Calculated properties

Within PET-MAD-S 1.6 (machine-learned potential), RhHf₅Sb₂ (I4/mcm) is found to have a bulk modulus of 121 GPa.
Within DFT-PBEsol, Mn4FeNi15 (P4/mmm) is found to have a bulk modulus of 210 GPa.
Within MACE-MPA-0 (machine-learned potential), Hf4Ni2AsP (P-1) is found to have a bulk modulus of 150 GPa.
NiCoMoSi₃ (Pm) was studied in MACE-MPA-0 (machine-learned potential), where its bulk modulus equals 178 GPa.
Within DFT-PBEsol, RhSc₅Mg₄ (P4/mmm) is found to have a bulk modulus of 55 GPa.
Ag₅Au₆Ge (Immm) was studied in DFT-PBEsol, where its bulk modulus equals 140 GPa.
PbFe2HfO6 (Pmn21) was studied in MACE-MPA-0 (machine-learned potential) (remark: not the ground state), where its bulk modulus equals 160 GPa.
GaHg₂AgS₂Se₂ (Cm) was studied in DFT-r2SCAN, where its bulk modulus equals 46 GPa.
Within DFT-HSE06, Sn₆Au₃Ni₂Co (C2/m) is found to have a bulk modulus of 112 GPa.
Within MACE-MPA-0 (machine-learned potential), RuIr2NiAl4 (P4mm) is found to have a bulk modulus of 219 GPa.
GaInSe₂ (Pmm2) was studied in MACE-MPA-0+D3(BJ) (machine-learned potential), where its bulk modulus equals 31 GPa.
NiPdPtCo (I-4m2) was studied in DFT-PBEsol, where its bulk modulus equals 233 GPa.